Simulation summary

With a mean-field microkinetic model on optB88-vdW//rev-vdW-DF2 (worse than guessing on published processes), we obtain for the Co(iPr-DAD)2/purge/SiHCl3/purge/H2/purge cycle for thermal ALD of CoSi on Co/Si-terminated CoSi(100) (doses: 10 Pa for 2 s then 100 Pa for 10 s then 100 Pa for 10 s, with 5 s purges, iPr-dad: 1,4-diisopropyl-1,4-diazabutadiene) (remark: this model missed its lab check; growth from the precursor alone may be false; the model has no sink for the precursor's carbon, so any that stays limits growth; some by-products' volatility is assumed) a lower limit of the ALD temperature window (scanned from 50 to 400 °C) of 200 °C. Calculations on the Ir(acac)3/H2 thermal ALD process for Ir on Ir(111) (doses: 10 Pa for 2 s then 100 Pa for 10 s, with 5 s purges, acac: acetylacetonate) with a mean-field microkinetic model on r2SCAN+rVV10//rev-vdW-DF2 (worse than guessing on published processes) (remark: this model missed its lab check; the model has no sink for the precursor's carbon, so any that stays limits growth) yield a lower limit of the ALD temperature window (scanned from 50 to 400 °C) of 250 °C. With a mean-field microkinetic model on r2SCAN+rVV10//rev-vdW-DF2 (worse than guessing on published processes), we obtain for thermal ALD of RhSi on Si-terminated MnP-type RhSi(011) (axes b < a < c) from RhH(PF3)4, then SiH2I2 (doses: 10 Pa for 2 s then 100 Pa for 10 s, with 5 s purges) (remark: this model missed its lab check; growth from the precursor alone may be false) a lower limit of the ALD temperature window (scanned from 50 to 400 °C) of 400 °C and a maximum deposition temperature within the ALD window, scanned from 50 to 400 °C of 400 °C. With a mean-field microkinetic model on rev-vdW-DF2 (worse than guessing on published processes), we obtain for a thermal ALD recipe for Ru on Ru(0001) (pulse order: (EtCp)Ru(DMPD), O2) (doses: 10 Pa for 2 s then 100 Pa for 10 s, with 5 s purges, dmpd: 2,4-dimethylpentadienyl) (remark: this model missed its lab check; the model has no sink for the precursor's carbon, so any that stays limits growth; rests on which adsorbates are assumed to crowd each other; the precursor may go on decomposing, so the real window may end far lower; the film may be impure) a lower limit of the ALD temperature window (scanned from 50 to 400 °C) of 325 °C. Calculations on thermal ALD of Rh on Rh(111) from Rh(hfac)(CO)2, then HCHO (doses: 10 Pa for 2 s then 100 Pa for 10 s, with 5 s purges, hfac: hexafluoroacetylacetonate) with a mean-field microkinetic model on optB88-vdW//rev-vdW-DF2 (worse than guessing on published processes) (remark: this model missed its lab check; the model has no sink for the precursor's carbon, so any that stays limits growth) yield a lower limit of the ALD temperature window (scanned from 50 to 400 °C) of 400 °C. Calculations on two-step (AB) thermal ALD of Mo on single-crystal Mo(110), A = Mo(CH2CHCH2)4, B = N2O (doses: 10 Pa for 2 s then 100 Pa for 10 s, with 5 s purges) with a mean-field microkinetic model on rev-vdW-DF2 (worse than guessing on published processes) (remark: this model missed its lab check; the precursor already loosens a ligand as it lands; the model has no sink for the precursor's carbon, so any that stays limits growth; saturation is unsure, as dense layers rebuild the surface; rests on which adsorbates are assumed to crowd each other; the precursor may go on decomposing, so the real window may end far lower; the film may be impure) yield a lower limit of the ALD temperature window (scanned from 50 to 400 °C) of 400 °C. Calculations on the three-pulse thermal ALD process for Mo3Si with MoCl4 first, SiCl4 second and H2 third on Si-terminated Mo3Si(110) (doses: 10 Pa for 2 s then 100 Pa for 10 s then 100 Pa for 10 s, with 5 s purges) with a mean-field microkinetic model on optB88-vdW//rev-vdW-DF2 (worse than guessing on published processes) (remark: this model missed its lab check; a dose's limit may be the assumed depth at some temperatures) yield a lower limit of the ALD temperature window (scanned from 50 to 400 °C) of 175 °C and a maximum deposition temperature within the ALD window, scanned from 50 to 400 °C of 200 °C. With a mean-field microkinetic model on RPBE//rev-vdW-DF2 (worse than guessing on published processes), we obtain for thermal ALD of TaSi2 on Si-terminated TaSi2(10-12) from TaI5, then SiH3N(CH3)2 (doses: 10 Pa for 2 s then 100 Pa for 10 s, with 5 s purges) (remark: this model missed its lab check; growth from the precursor alone may be false; some by-products' volatility is assumed; saturation is unsure, as dense layers rebuild the surface) a lower limit of the ALD temperature window (scanned from 50 to 400 °C) of 350 °C and a maximum deposition temperature within the ALD window, scanned from 50 to 400 °C of 400 °C. With a mean-field microkinetic model on RPBE//rev-vdW-DF2 (worse than guessing on published processes), we obtain for NbCl5/SiH4 thermal ALD of NbSi2 (NbCl5 dosed first) on Si-terminated NbSi2(10-12) (doses: 10 Pa for 2 s then 100 Pa for 10 s, with 5 s purges) (remark: this model missed its lab check; some by-products' volatility is assumed; saturation is unsure, as dense layers rebuild the surface; a dose's limit may be the assumed depth at some temperatures) a lower limit of the ALD temperature window (scanned from 50 to 400 °C) of 200 °C and a maximum deposition temperature within the ALD window, scanned from 50 to 400 °C of 400 °C. With a mean-field microkinetic model on r2SCAN+rVV10//rev-vdW-DF2 (worse than guessing on published processes), we obtain for Ni(CO)4/Si3H8 thermal ALD of NiSi2 (Ni(CO)4 dosed first) on Si-terminated NiSi2(111) (doses: 10 Pa for 2 s then 100 Pa for 10 s, with 5 s purges) (remark: this model missed its lab check; growth from the precursor alone may be false; the model has no sink for the precursor's carbon, so any that stays limits growth) a lower limit of the ALD temperature window (scanned from 50 to 400 °C) of 250 °C. With a mean-field microkinetic model on optB88-vdW//rev-vdW-DF2 (worse than guessing on published processes), we obtain for thermal ALD of IrAl on Al/Ir-terminated IrAl(110) from Ir(acac)(CO)2, then Al(CH3)2Cl, then H2 (doses: 10 Pa for 2 s then 100 Pa for 10 s then 100 Pa for 10 s, with 5 s purges, acac: acetylacetonate) (remark: this model missed its lab check; growth from the precursor alone may be false; the model has no sink for the precursor's carbon, so any that stays limits growth; some by-products' volatility is assumed) a lower limit of the ALD temperature window (scanned from 50 to 400 °C) of 400 °C. With a mean-field microkinetic model on rev-vdW-DF2 (worse than guessing on published processes), we obtain for thermal-mode ALD of WSi2, step 1 WCl5, step 2 SiH4, on the Si-terminated tetragonal WSi2(112) growth surface (doses: 10 Pa for 2 s then 100 Pa for 10 s, with 5 s purges) (remark: this model missed its lab check; some by-products' volatility is assumed; whether it grows is reversed if a metal atom can join or leave the film with one halogen; saturation is unsure, as dense layers rebuild the surface; rests on which adsorbates are assumed to crowd each other; the precursor may go on decomposing, so the real window may end far lower; the film may be impure; by-products leave only because the model's crowding weakens their binding; a dose's limit may be the assumed depth at some temperatures) a lower limit of the ALD temperature window (scanned from 50 to 400 °C) of 325 °C and a maximum deposition temperature within the ALD window, scanned from 50 to 400 °C of 400 °C.